When Li7Nb12O24 [P-1] is calculated with r2SCAN, the average QTAIM atomic volume of Li is 3.1 Å³, the average QTAIM atomic volume of Nb is 10.9 Å³ and the average QTAIM atomic volume of O is 13.1 Å³. We ran r2SCAN on CNbScSn [P-6m2] and found that its average QTAIM atomic volume of Sc is 10.6 Å³, its average QTAIM atomic volume of Nb is 14.3 Å³, its average QTAIM atomic volume of Sn is 27.3 Å³ and its average QTAIM atomic volume of C is 14.2 Å³.